DFT-PBE predicts that the (010) surface of FeCo in Cmmm (4.0 Å film) has a surface energy of 2.19 J/m2.

DFT-PBEsol gives AuSn2(001) surface in I4/mmm (film thickness 12.9 Å) a surface energy of 0.35 J/m2.

DFT-r2SCAN predicts that ordered NaCl0.5Br0.5(11-20) surface in R-3m (film thickness 15.9 Å) has a surface energy of 0.35 J/m2.

PET-OMat-S (machine-learned potential) gives CuAl3(010) surface in R-3m (film thickness 4.2 Å) a surface energy of 1.05 J/m2.

r2SCAN+rVV10 gives CuGaSSe(11-20) surface in P3m1 (film thickness 7.7 Å) (remark: doubtful: it includes the strain energy of another functional's geometry) a surface energy of 0.32 J/m2.

DFT (LDA) gives chalcopyrite AgAlSe2(110) surface (film thickness 6.3 Å) a surface energy of 0.48 J/m2.

DFT-PBEsol predicts that InN(110) surface in F-43m (film thickness 5.3 Å) has a surface energy of 1.50 J/m2.

In the lab, ZrO2 (tetragonal, P42/nmc) shows a mean surface energy of 0.9 J/m² (powder, nanostructure, surface enthalpy, nanocrystalline, area from XRD crystallite size, oxide melt solution calorimetry). DFT-PBE predicts that tetragonal ZrO2(100) surface (film thickness 7.2 Å) (remark: doubtful: it includes the strain energy of another functional's geometry) has a surface energy of 0.89 J/m2.

MACE-MPA-0 (machine-learned potential) gives the (010) surface of CrTiHfN3 in Imm2 (4.3 Å film) a surface energy of 1.25 J/m2.

DFT-PBE gives TaNbAsP(100) surface in Imm2 (film thickness 6.7 Å) a surface energy of 2.34 J/m2.

DFT-r2SCAN gives Au2PbP2(110) surface in Cmcm (film thickness 12.7 Å) a surface energy of 0.44 J/m2.

DFT-PBEsol gives BaS(11-20) surface in P63/mmc (film thickness 4.4 Å) a surface energy of 0.52 J/m2.